DFT results

CaZnAsH (R$\bar{3}$m, #166) was studied in mBEEF, where its mean electron mass equals 0.46 electron masses.